Computed values

According to r²SCAN, V_Fe⁰ in Ni3Pt4Fe (I4/mmm, tetragonal) (cell size N_atoms = 32) has a D(E) averaged from about 0.4 eV below to about 0.4 eV above EF of 0.832 states/eV per atom, a spin polarization near EF of -55.50 %, a total spin moment per cell of 27.2 Bohr magnetons and a largest on-site spin moment of 3.461 Bohr magnetons.
At the GGA-PBEsol level, AuV4C3 (P63/mmc, hexagonal) shows a D(E) averaged from about 0.4 eV below to about 0.4 eV above EF of 0.554 states/eV per atom.
According to r2SCAN+D3(BJ)+SOC, CuAu I has a D(E) averaged from about 0.4 eV below to about 0.4 eV above EF of 0.288 states/eV per atom.
At the HSE12s level, V_Al⁰ in Al3MnY3Ge2 (P-62m, hexagonal) (cell size N_atoms = 27) (remark: not the ground state) shows a D(E) averaged from about 0.4 eV below to about 0.4 eV above EF of 0.358 states/eV per atom, a spin polarization near EF of -3.90 %, a total spin moment per cell of 10.69 Bohr magnetons and a largest on-site spin moment of 4.280 Bohr magnetons.